First-principles data

| Crystal | Symmetry | Case | Theory | Remark | Result |
|---|---|---|---|---|---|
| removal of H2O from gaseous ZrF4(OH2) to leave ZrF4 | - | - | CCSD(T)//ωB97X-D3(BJ) | not checked against measurements | bond strength (BDE, 0 K) 0.71 eV |
| Al replacing Si in a stack of amorphous HfO2 and amorphous SiO2 between TiN(001) electrodes, O excess 1.7 nm⁻² | - | 9.9 Å from the electrode's outer plane at interface 2 (with the amorphous SiO2) and 0.9 Å from the boundary between the oxides, in the amorphous SiO2, at a site bonded to 4 O, 8.6×10¹³ per cm² | HSE06 hybrid DFT | one site in one model | defect charge state in electronic equilibrium with the electrode -1 e; Bader charge transfer from defect to electrode, in electrons gained by the electrode -0.40; shortest bond length of the Al atom, to O 1.710 angstrom; Bader charge on Al 2.58 e |
| Rh | #225 | substitutional-interstitial Cu-N pair (Cu on the Rh site), supercell of 108 sites, pair distance 3.32 Å, 3 shared host neighbours, N with 6 neighbouring Rh | r2SCAN meta-GGA | - | change in total relaxation volume on association of the two defects -0.1 Å³; max. displacement of a matrix atom 0.10 angstrom; net Bader charge of copper 0.23 e; shortest Cu-Rh interatomic distance 2.66 angstrom; distance of the copper atom from its nominal lattice position 0.04 angstrom; net Bader charge of nitrogen -0.88 e |
| amorphous In-Ga-Zn oxide (In:Ga:Zn = 1:2:1) | - | O atom (bonded to 2 In and 1 Ga; 3.70 Å from the defect) at interstitial H (charge -1; as H on metal; nearest metals Zn at 1.6 Å, Ga at 1.8 Å, Ga at 2.6 Å, Ga at 3.2 Å and In at 3.2 Å) | HSE06 on r2SCAN geometries | such values missed their lab check; a learned potential made the glass; usually not the lowest form at this charge; includes a lasting rearrangement of the glass | ¹⁷O quadrupolar coupling constant C_Q 5.42 MHz |
| 3C-SiC | F-43m | Cu on Si's site, 3C polytype, charge 0, spin 3/2, about Td symmetry, nucleus: Si with 4 C at 1.86 to 1.89 Å, 3.09 Å from the atom with the most spin, mean of 12 alike | PBEsol on HSE06 geometries | the isotropic part lacks core polarization | isotropic HFCC of ²⁹Si 2.34 MHz; ²⁹Si anisotropic hyperfine parameter b (with A∥ = a + 2b) -0.51 MHz |
| the reaction TaCp(NH)* → Ta(NH)* + (Cp)* on N-terminated ε-TaN(10-11) | - | - | optB88-vdW//rev-vdW-DF2 | the same calculation in rev-vdW-DF2 missed its lab check; the saddle has no imaginary mode on a rigid slab; a much lower path may exist | forward activation barrier from the adsorbed reactant 2.61 eV |
| individual Mn adatom at the Au(111) B-step with triangular microfacets | - | - | transition-state theory on PBEsol with r2SCAN+rVV10's prefactor | the same calculation in r2SCAN+rVV10 missed its lab check on barriers; the adatom is metastable, as it's lower once it enters or rearranges the surface; only a scale, as the barrier is under 3 kT | terrace hopping rate per path at 100 °C 1.8e+11 s⁻¹; terrace hopping rate per path at 250 °C 3.7e+11 s⁻¹; terrace hopping rate per path at 400 °C 5.6e+11 s⁻¹ |
| amorphous indium zinc oxide with an atomic In:Zn ratio of 1:3 | - | O atom (bonded to 1 In and 3 Zn; 3.74 Å from the defect) at an O vacancy (charge +2; the missing O was bonded to 2 In and 1 Zn; nearest metals In at 2.4 Å, In at 2.4 Å, Zn at 2.7 Å, Zn at 3.0 Å and Zn at 3.4 Å) | r2SCAN meta-GGA | not checked against measurements; a learned potential made the glass; without the cell's charged background, about 0.2 eV higher per unit of positive charge; with the core hole its sign may differ | initial-state ΔBE(O 1s) vs. the O mean in the defect-free film 0.08 eV; O 1s binding energy shift in the initial-state approximation, relative to the same atom without the defect -0.14 eV |
| bare GaN(10-10) | - | ordered monolayer of the amine C10H6F17N (R-NH2 → RNH2*, R = 1H,1H,2H,2H-perfluorodecyl), 2.43 molecules per nm², 2 per cell | rev-vdW-DF2 | not checked against measurements; protons moved, so the layer isn't quite the equation's product | per-molecule reaction energy ΔE_r (from the uncoated surface and gaseous reactant, ΔE_r < 0 favorable) -2.79 eV; ΔE_rxn per unit area (vs uncoated surface + gas, negative if exothermic) -6.8 eV/nm² |
| zinc-blende SiGe | F-43m | Ga on Si's site next to a vacancy of Si, an ordered alloy, charge 0, spin 1/2, about C1 symmetry, nucleus: Si with 4 Ge at 2.38 to 2.40 Å, 2.4 Å from the atom with the most spin | r2SCAN on HSE06 geometries | the isotropic part lacks core polarization | isotropic HFCC of ²⁹Si -11.0 MHz; ²⁹Si anisotropic hyperfine parameter b (with A∥ = a + 2b) -4.07 MHz |
| ZrB2 | #191 | Cd impurity, chemical potentials bounded by the elemental phases or spontaneous vacancy formation, competing compounds not considered | RPBE on r2SCAN geometries | not checked against measurements; may not be converged with the cell's size; this route is in doubt | equilibrium activation energy for diffusion by the interstitial mechanism, relative to its most stable site (Zr-rich limit) 10.54 eV; equilibrium activation energy for diffusion by the interstitial mechanism, relative to its most stable site (B-rich limit) 12.94 eV |
| antipolar orthorhombic Pbca HfO2 with cation fractions of 12.5% yttrium and 6.25% tungsten | - | unstressed, disorder represented by a single Hf26Y4W2O64 quasirandom cell | r2SCAN+rVV10 | - | mean q_B(Y) 2.25 e; mean q_B(Hf) 2.73 e; mean q_B(W) 3.13 e; mean q_B(O) -1.35 e |
| SiH2Cl2 adsorbed on Co/Si-terminated CoSi(100) precovered with 13.7 Si per nm² | - | 1.17 nm² cell | RPBE//rev-vdW-DF2 | the same calculation in rev-vdW-DF2 missed its lab check on clean surfaces; an adsorbed state may be short-lived; it may split as it lands; it binds differently on the clean surface | change in adsorption energy relative to the clean surface (positive = weaker binding) 0.93 eV |
| substitutionally Co-doped Σ5 (310)[001] symmetric tilt GB in fcc Cu | - | one cobalt atom for every 0.20 nm² of grain boundary, elongated normal to it at 0 K with transverse dimensions constrained, 40-site bicrystal of least width 3.6 Å, boundaries separated by 12 Å, strain based on the clean bicrystal's length, positive values tensile | DFT (PBEsol) | - | normal traction at 0% strain 1.6 GPa; normal traction at 3% strain 6.9 GPa; normal traction at 6% strain 11.2 GPa; normal traction at 9% strain 14.6 GPa; normal traction at 12% strain 16.6 GPa; normal traction at 15% strain 18.7 GPa |
| InAl3P4 | #215 | Sb substitutional on In, chemically ordered alloy | G₀W₀@r2SCAN + r2SCAN relaxation energies | a charge may not be stable; the host's gap may be too narrow; not converged with the cell's size; not checked against measurements | (-1/0) defect level above the top of the valence band 2.58 eV |
| EtSH adsorbed on Si(100)-(2×1), with one Br on each dimer atom | - | coverage 0.85 per nm², intact | r2SCAN+rVV10 | - | deformation energy of the substrate 0.00 eV; distortion energy of the adsorbate, E_dist,ads 0.00 eV; adsorbate-surface interaction energy E_int at the adsorbed geometry -0.31 eV; non-local dispersion part of the adsorption energy -0.18 eV |